{"compound": "Mg in place of one Al atom in the top plane of the Al/Ir-terminated IrAl(110) surface", "method": "RPBE on rescaled rev-vdW-DF2 geometries", "remark": "the same calculation in rev-vdW-DF2 missed its lab check on pure metals", "formation energy of substitutional Mg on the Al site (referenced to the elemental solids) [eV]": 0.60, "segregation energy relative to the equivalent site 4.4 Å below the surface (negative if this site is favored) [eV]": -0.21}
{"compound": "(0001) surface of α-quartz (SiO2) with 9.7 geminal silanol groups per nm²", "system": "N atom (in C12H33HfN4; bonded to H, 2 C and Hf; donating an H bond to O) of reacted Hf(NEtMe)4 (turned into C12H33HfN4 (with H from the slab, on O)), adsorbate coverage of 0.70 per nm²", "method": "HSE06 ΔSCF on r2SCAN+rVV10 geometries", "remark": "not checked against measurements; other products may be lower", "N 1s core-level shift relative to N bonded to 2 C and one Hf in gas-phase Hf(NEtMe)4 [eV]": 2.66}
{"compound": "Li2CdPb", "space_group": "Fm-3m", "system": "r2SCAN structure", "method": "LAK", "average Fermi velocity [×10⁵ m/s]": 11.2}
{"compound": "adsorbed H2S on a hydroxylated monoclinic HfO2(-111) slab with 2.3 terminal OH, 2.3 bridging OH and 2.3 H2O per square nanometre", "system": "0.76 intact molecules per nm²", "method": "r2SCAN+rVV10", "remark": "not checked against measurements; at best metastable, as a reacted form is lower in r2SCAN+rVV10", "E_slab+ads − E_slab − E_ads,free [eV]": -0.69}
{"compound": "PdO2", "space_group": "P42/mnm", "method": "rev-vdW-DF2", "remark": "not checked against measurements; counts from a falsely ferromagnetic state of an element; has imaginary modes; open d shells are described poorly without a U", "E_form [eV per atom]": -0.4}
{"compound": "surface reaction CoCl2* + B* ⟶ CoCl* + BCl* on the Co(0001) slab", "method": "rev-vdW-DF2", "remark": "the saddle is only one stage's, and another may be higher; a lower path, on which other bonds change too, may exist; DFT didn't follow the whole path", "transition-state Co–Cl bond length for the bond being broken [angstrom]": 2.17, "length of the forming Cl-B bond in the transition state [angstrom]": 2.54, "ν‡ (magnitude of the imaginary frequency, fixed slab) [cm^-1]": 49, "net Bader charge of the adsorbate at the transition state [e]": -0.47, "ΔZPE‡ (forward) [eV]": -0.01}
{"compound": "amorphous InGaZnO4 of low density (4.75 g/cm³)", "system": "H atom (neighbours Ga at 1.58 Å (which has 3 O), In at 2.43 Å (5 O); nearest O at 2.68 and 2.68 Å) at an O vacancy holding one H (charge +1; as H on metal; the missing O was bonded to 1 In, 2 Ga and 1 Zn; nearest metals Ga at 1.9 Å, Ga at 2.2 Å, In at 2.3 Å, Zn at 2.5 Å and Ga at 3.0 Å)", "method": "HSE06 on r2SCAN geometries", "remark": "such values missed their lab check, which had only other elements; a learned potential made the glass", "²H C_Q [MHz]": 0.077, "η (EFG)": 0.13}
{"compound": "Pca2₁ HfO2 with 3.12% Sr on cation sites, compensated by vacancies on 1.56% of O sites", "system": "(111) layer strained biaxially by 0%, random alloy modelled by a single Hf31SrO63 SQS, no domain walls, long axis as 1 and polarization direction as 3, fluorite taken as the nonpolar reference", "method": "DFT-PBEsol", "remark": "not checked against measurements", "C11 [GPa]": 372, "C22 [GPa]": 374, "C33 [GPa]": 371, "C23 [GPa]": 124, "C13 [GPa]": 115, "C12 [GPa]": 145}
{"compound": "Mo", "space_group": "Im-3m", "system": "[100] tensile test under a steady hydrostatic tensile preload of 2 GPa, otherwise free to deform, stress and strain zeroed after preloading", "method": "DFT-r2SCAN", "transverse strain along [010] at 1% tensile strain [%]": -0.2, "transverse strain along [010] at 2.5% tensile strain [%]": -0.6, "transverse strain along [010] at 5% tensile strain [%]": -1.1, "transverse strain along [010] at 7.5% tensile strain [%]": -1.7, "transverse strain along [010] at 10% tensile strain [%]": -2.4, "transverse strain along [010] at 12.5% tensile strain [%]": -3.1}
{"compound": "isolated slab with 2 metal-atom layers built from bulk P42/nmc ZrO2 in the (110) orientation", "system": "top and bottom surfaces each with 2 H2O added per 26 Å², Miller indices of the 3.6 × 3.6 × 5.2 Å cell", "method": "one-shot HSE06 on r2SCAN+rVV10 orbitals and geometries", "remark": "this method missed its lab check; sensitive to the arrangement of H; the k-mesh can miss a band edge", "IE from the bulk valence band edge (two-face mean) [eV]": 6.76}
{"compound": "dissociation of adsorbed C2H5 into adsorbed C2H4 and an adsorbed H atom on Ni-terminated δ-Ni2Si(100) (axes b < a < c)", "method": "harmonic transition-state theory on r2SCAN+rVV10//rev-vdW-DF2", "remark": "the same calculation in rev-vdW-DF2 missed its lab check on barriers", "base-10 logarithm of the forward reaction rate constant in s⁻¹ at 200 °C": 11.7, "base-10 logarithm of the forward reaction rate constant in s⁻¹ at 300 °C": 12.0, "base-10 logarithm of the forward reaction rate constant in s⁻¹ at 400 °C": 12.2, "lg(k_rev/s⁻¹) at 300 °C, site-normalised, unit coverages": 9.3}
{"compound": "gas-phase dissociation SiH3(nBu) → SiH2(nBu) + H", "method": "PBE0-D3(BJ)//ωB97X-D3(BJ)", "remark": "not checked against measurements", "0 K bond dissociation energy [eV]": 3.73}
{"compound": "gas-phase reaction HF + Si(NH2)3 → H + SiF(NH2)3", "system": "second reactant: a molecular model of a K centre, which is a threefold Si with an unpaired electron; surface modeled: silicon nitride", "method": "transition-state theory with Eckart tunneling on CCSD(T)//ωB97X-D3(BJ)", "remark": "not checked against measurements", "log10 k_HPL at 100 °C (k in cm³/molecule/s)": -20.9, "log10 k_HPL at 200 °C (k in cm³/molecule/s)": -19.3, "log10 k_HPL at 300 °C (k in cm³/molecule/s)": -18.2, "log10 k_HPL at 400 °C (k in cm³/molecule/s)": -17.4}
{"compound": "AlMe2Cl adsorbed on bare Si0.5Ge0.5(100), with buckled dimers (p(2×2))", "system": "coverage 0.82 per nm², reacted: split into AlCH3Cl (on Ge and Si) and CH3 (on Si), 1 Al-C bond opened", "method": "r2SCAN+rVV10", "remark": "this method missed its lab check; one random arrangement of the alloy; counts from the monomer, though the vapour can be largely dimers; other products may be lower", "energy of reactive adsorption from the gas phase, negative for exothermic adsorption [eV]": -2.41}
{"compound": "one H2O molecule on free-standing graphene with a divacancy whose 4 rim atoms are replaced by O", "system": "at the physisorption minimum", "method": "r2SCAN+rVV10", "distance between the center of mass and the sheet midplane [angstrom]": 2.40, "lateral distance of the center of mass from the defect center [angstrom]": 0.19, "angle between the line from the molecule's O to the mean of its H and the normal that points away from the sheet [degrees]": 131, "QTAIM charge of the molecule [e]": 0.00, "smallest separation between hydrogen in the molecule and oxygen in the sheet [angstrom]": 2.26, "shortest distance from the molecule's O to the sheet's O [Å]": 3.00}
{"compound": "isolated slab of 6 cation layers cleaved from bulk rutile TiO2 (P42/mnm) along the (101) plane", "system": "under +2% biaxial strain, clean surfaces", "method": "r2SCAN on r2SCAN+rVV10 geometries", "remark": "not checked against measurements; these methods wrongly put other TiO2 phases below rutile", "energy relative to the bulk rutile (P42/mnm) phase without strain [meV per cation]": 342.1, "energy of the equally strained crystal that it was cut from relative to the bulk rutile (P42/mnm) phase without strain [meV per cation]": 22.6}
{"compound": "surface obtained by adsorbing 0.5 HCl per nm² on the bare (111) face of bixbyite-structured Y2O3", "system": "cell area 1.94 nm²", "method": "r2SCAN+rVV10", "remark": "from a provisional projection", "pre-modification mean ICOHP of the back bonds to Y that survive, at surface O that becomes bonded to 1 added H [eV]": -4.43, "mean ICOHP of the intact O–Y back bonds after modification, for surface O bonded to 1 added H [eV]": -2.70}
{"compound": "gas-phase dissociation B(OiPr) → B + OiPr", "method": "B2GP-PLYP-D3(BJ)//ωB97X-D3(BJ)", "remark": "not checked against measurements", "0 K bond dissociation energy [eV]": 6.32}
{"compound": "α-Al2O3", "space_group": "R-3c", "system": "In on Al's site, charge 0", "method": "DFT-r2SCAN", "Bader effective charge of an individual Al atom at a distance of 3.7 Å from the defect center [e]": 2.51, "q_Bader(O) averaged over 3 atoms 4.2 Å from the defect center [e]": -1.67, "q_Bader(O) averaged over 2 atoms 5.0 Å from the defect center [e]": -1.68}
{"compound": "the reaction Ru(C6H6)(chd)* + O* → Ru(C6H6)* + cyclo[CH(O)CH2CH2CHCHCH]* on Ru(0001) precovered with 5.0 O per nm²", "system": "1.59 nm² cell, chd: 1,3-cyclohexadiene", "method": "rev-vdW-DF2", "remark": "this method missed its lab check on clean surfaces' barriers; only an estimate, as no saddle converged", "Ea relative to separately adsorbed reactants [eV]": 4.63}
{"compound": "SiO2 layer on Si0.75Ge0.25(001) strained to match silicon in-plane", "system": "Si dangling bond (backed by two Si and one Ge, a centre of the Pb family) near the interface, 0.9 Å into the Si0.75Ge0.25 from interface 1, total charge 0, reaction: Si• + HF → Si-F + H", "method": "DFT-HSE06", "remark": "one path at one site in one model; the released atom ends up bonded, not free; not checked against measurements", "energy barrier from the initial state to the transition state [eV]": 1.50}
{"compound": "HfZrO4", "space_group": "Pc", "system": "C on O's site next to interstitial H, polar orthorhombic phase, Hf and Zr in alternate (001) planes, charge -3, on the O site with 2 Hf at 2.13 to 2.25 Å and 2 Zr at 2.13 to 2.26 Å", "method": "DFT-r2SCAN", "remark": "such values missed their lab check, which had only other elements; the frozen core may make Hf's shifts 10 to 20% too large", "ΔEB(Hf 4f) w.r.t. perfect bulk (initial-state approx., 1 atom, 1.6 Å from defect center) [eV]": -1.04, "ΔEB(Hf 4f) w.r.t. perfect bulk (initial-state approx., 1 atom, 2.0 Å from defect center) [eV]": -0.88, "ΔEB(Hf 4f) w.r.t. perfect bulk (initial-state approx., 1 atom, 3.3 Å from defect center) [eV]": -0.14}
{"compound": "Na adatom on free-standing monolayer 2H-WS2", "method": "DFT-HSE06", "stable charge state at midgap Fermi level [e]": 1, "maximum stable charge state [e]": 1, "most negative stable charge state [e]": 0.00}
{"compound": "a-InGaZnO (In:Ga:Zn = 3:1:2)", "system": "O atom (neighbours Ga at 1.89 Å (which has 4 O), Ga at 1.90 Å (3 O), Zn at 2.05 Å (4 O), Zn at 2.37 Å (4 O); 2.36 Å from the defect) at an O vacancy (charge 0; the missing O was bonded to 1 In, 1 Ga and 2 Zn; nearest metals Ga at 1.7 Å, In at 1.9 Å, Zn at 2.4 Å, Zn at 2.9 Å and Zn at 2.9 Å)", "method": "HSE06 ΔSCF on r2SCAN geometries", "remark": "not checked against measurements; a learned potential made the glass; includes a lasting rearrangement of the glass", "ΔEB(O 1s) with respect to the pristine-film O average [eV]": 0.60}